{"compound": "HLiMgSe", "space_group": "R-3m", "method": "PBEsol0", "calculated band gap [eV]": 4.20}